| Crystal | System | Method | Remark | Energy relative to the bulk β (C2/m) phase and free H2O at 0 K [meV per cation] | Energy of the crystal that it was cut from relative to the bulk β (C2/m) phase [meV per cation] |
|---|---|---|---|---|---|
| free-standing α-Ga2O3(11-20) slab (corundum, R-3c) with 6 cation layers | indexing cell 5.0 Å × 5.0 Å × 13.4 Å, H2O uptake of 2 per 39 Å² per side | r2SCAN on r2SCAN+rVV10 geometries | not checked against measurements | 85.2 | 28.6 |